Calculated properties

MoNb₆TaC₄ (P3m1, no. 156) / r²SCAN / lattice parameter along the a axis 3.123 Å / cell length c 19.70 Å
Ti4In2C (I41/amd), Zr substituting for Ti (13-fold site), 1 in 16 / MACE-MPA-0 (machine-learned potential) / energy of substitution -0.2 eV
IrZrP (P6̄2m, no. 189), (101̄0) face, 16.6 Å film / r²SCAN / mean NN distance 2.464 Å / vertical distance between the film's topmost and bottommost nuclei 15.59 Å / minimum nearest-neighbour distance 2.286 Å
Ga₂SbBi (P4̄m2, no. 115) / HSE / calculated energy separation between the highest filled and lowest empty states 0.000 eV
TaZr₅Si₄ (P4/m, no. 83), neutral Si self-interstitial, 30-atom cell / r²SCAN / average DOS within approximately ±0.4 eV of the Fermi level 0.474 states/eV per atom
beta-Ca₃N₂, (101̄0) face, 3.5 Å film / r²SCAN / E_vac − E_VBM 2.2 eV
orthorhombic CaGe₂O₅, Zn dopant on a Ge site (6-fold site), 1 in 8 / HSE / calculated largest energy gap near the Fermi level 2.748 eV / calculated energy separation between the highest filled and lowest empty states 0.526 eV / net spin magnetic moment per cell 2 Bohr magnetons / largest local spin magnetic moment μ_spin 0.477 Bohr magnetons
OsBaTeO₆ (P312, no. 149), neutral Li at an interstitial site, 27-atom cell / HSE / calculated largest energy gap near the Fermi level 1.161 eV / calculated energy separation between the highest filled and lowest empty states 0.000 eV / net spin magnetic moment per cell 5 Bohr magnetons / largest local spin magnetic moment μ_spin 1.402 Bohr magnetons
Au2Sb (P63/mmc), (0001) surface, 4.3 Å film / TM / specific surface energy 1.4 J/m2
NbTiHf₂N₄ (I4̄m2, no. 119), (100) face, 4.4 Å film / r²SCAN / specific surface energy 1.5 J/m2
ZrFe₆Ge₄ (R3̄m, no. 166) / LDA (remark: not the ground state; doubtful: it includes the strain energy of another functional's geometry) / heat of formation -0.2 eV per atom
NbMo3S4Se4, Fe substituting for Mo (next to 2 S and 4 Se) in a sheet, 16.7% Fe / TASK (remark: doubtful: the average over energy may be far from the value at the Fermi level itself, and can even change the other way) / average DOS within approximately ±0.4 eV of the Fermi level 0.219 states/eV per atom
Sn₂Cu, (001) slab, about 12 Å thick, with Al for the outermost Sn / r²SCAN / calculated bandgap 0.0 eV
Mg4La3Sc (P4/mmm), Li substituting for Mg (9-fold site), 25% Li / LDA / average DOS within approximately ±0.4 eV of the Fermi level 1.152 states/eV per atom
Pb2HgF6 (Immm), (110) surface, 10.0 Å film / HISS+SOC / electron affinity 3.2 eV
CoCu₂Ba₂O₂S₂ (I4/mmm, no. 139) / PBEsol+DMFT / maximum dynamically screened moment of a d shell in the paramagnetic state 2.692 Bohr magnetons / highest instantaneous on-site magnetic moment of the d electrons 2.747 Bohr magnetons
Mg4In4Sn (I4/mmm), (001) surface, 8.8 Å film / HSE / average DOS within approximately ±0.2 eV of the Fermi level 0.369 states/eV per atom
BiPd₄InSb₂ (Imm2, no. 44) / vdW-DF-cx (remark: doubtful: it includes the strain energy of another functional's geometry) / heat of formation -0.3 eV per atom
GaAuZr, (110) slab, about 13 Å thick / HSE / electron work function 4.0 eV
Ag₆Au₂Mn (C2/m, no. 12), (100) face, 11.7 Å film / r²SCAN / average DOS within approximately ±0.2 eV of the Fermi level 0.318 states/eV per atom / spin polarization near E_F -7.74 % / largest local spin magnetic moment μ_spin 4.389 Bohr magnetons
Co₅Fe₂Si (Pbam, no. 55), (100) face, 12.0 Å film / HSE / electron work function 4.0 eV
Ga₂Pd₂LaBa, (112̄0) slab, about 9 Å thick, with Sn for the outermost Ga / HISS / electron work function 3.6 eV
ZnMoZrHf (F4̄3m, no. 216), neutral H at an interstitial site, 32-atom cell, from the pure elements / PET-OMat-S (machine-learned potential) / defect formation energy -0.3 eV
InCd₂CuSe₄ (Cm, no. 8), (010) face, 6.3 Å film / HISS / E_vac − E_VBM 5.8 eV